First-principles data

GdNa3I3Br3 in R3 by r2SCAN+rVV10 (remark: the magnetic order is undecided) => net moment 0.70 μB per atom
SnZnK2Se4(110) slab in I-42m by r2SCAN => ionization potential 3.62 eV
Rh7Y3As4 in C2/m by r2SCAN => shear modulus 73 GPa, Young's modulus 191 GPa
AlCo2Si in Fm-3m by r2SCAN => volume 10.8 Å³ per atom
TiHf2N3 in P-3m1 by r2SCAN => density 11.31 g/cm³, energy above competing phases 43 meV/atom, cohesive energy 7.22 eV/atom, states at Fermi level 0.33 per eV per atom
Cu3RhMg2(11-26) slab in R-3m by r2SCAN => surface energy 1.54 J/m²
Magnéli phase tetravanadium heptoxide(011) slab by r2SCAN+U+rVV10 => surface energy 1.29 J/m²
Zn2MgSe3 in Cc by r2SCAN+U, scaled to measurement => energy of Mn²⁺'s emission from r2SCAN+U 2.25 eV
TaSc5C4 in C2/m by r2SCAN => net moment 0.00 μB per atom
Pt2Ge in I4/mmm by r2SCAN => energy of formation -0.43 eV per atom
Ga2Mg4Sr in Cmmm by revTPSS => energy of formation -0.24 eV per atom
Sc3Se2S2 in C2/m, (31-1) surface by PBEsol => work function 3.98 eV
Mo3CoSb4O4F36 in P1 by r2SCAN+U+rVV10 (remark: the magnetic order is undecided) => largest atomic moment 1.13 μB, magnetisation 0.05 T, lead of parallel spins over the best other order 0.0 meV per magnetic atom
Ti3HfO8 in P2/c by HSE06 => net moment 0.00 μB per atom
Fe2ScSe4 in P-1 by r2SCAN => density 5.19 g/cm³, energy above competing phases 96 meV/atom, cohesive energy 4.24 eV/atom
Al3LuC3 in P6_3/mmc by HSE06 => volume 12.1 Å³ per atom
Zn2Nb4C in Fd-3m by r2SCAN => shear modulus 90 GPa, Young's modulus 235 GPa
Cs2SnTe4 in Pnma, (101) surface by the study of adsorption in HSE06+D4 (starting from r2SCAN+rVV10's structures) (remark: at this coverage) => adsorption energy of H by HSE06+D4 0.70 eV
neodymium sesquisulfide in Pnma by r2SCAN (remark: 4f moments left out) => net moment 0.00 μB per atom
α-LAH by HSE06 => calculated least direct gap 6.05 eV, density 0.93 g/cm³, energy above competing phases 20 meV/atom [lab value: density = 0.917 g/cm³ (relative density)]
ZnMn in Fd-3m by r2SCAN => density 7.18 g/cm³, energy above competing phases 12 meV/atom, cohesive energy 2.45 eV/atom, states at Fermi level 0.46 per eV per atom
GaZnPS in R3m, P-site Ge (Ge_P) by the study of a defect (r2SCAN, against HSE06's band edges, with one trapped carrier's self-interaction removed) => defect's formation energy in mid-gap, under the growth that favours it 0.55 eV
h-terbium manganite by r2SCAN (remark: 4f moments left out; the magnetic order is undecided) => net moment 0.27 μB per atom
Sn2Rh2Sc in Pmmn by r2SCAN => density 8.46 g/cm³, energy above competing phases 24 meV/atom, cohesive energy 5.03 eV/atom, states at Fermi level 0.31 per eV per atom
NaCl-type zirconium monoboride, spin-unpolarized by r2SCAN => volume 14.8 Å³ per atom
NbCu3Te2Se2 in Cmm2 by r2SCAN+rVV10 => shear modulus 26 GPa, Young's modulus 64 GPa
Hf5ThN6 in C2/m by r2SCAN => calculated band gap 0.00 eV
CuLiCO3(010) slab in Ibca by r2SCAN (remark: may be polar) => surface energy 0.70 J/m²
PbBaGeO4 in P2_12_12_1 by r2SCAN => density 6.53 g/cm³, energy above competing phases -3 meV/atom, cohesive energy 5.02 eV/atom
VTiN2 in P4/mmm by r2SCAN => share of the equilibrium shape on {001} 33.9 %
HgGd2O4(01-11) slab in P-3m1 by r2SCAN => surface energy 0.65 J/m²
Bi2BeHf6 in P-62m by r2SCAN => net moment 0.00 μB per atom